When CH2CF2 on Ir(100) is calculated with rev-vdW-DF2, the nearest surface Ir distance from adsorbate C is 2.10 angstrom, the adsorbate C–H bond length is 1.10 angstrom, the d_C–C of the adsorbed species is 1.50 angstrom and the adsorbate C–F bond length is 1.38 angstrom.
We ran vdW-DF2 on CO adsorbed at the bare (110) facet of IrO2 (molecular adsorbate, areal density 0.83 nm⁻²) (remark: the thin slab distorts) and found that its minimum C-Ir distance between adsorbate C and surface Ir is 1.90 angstrom.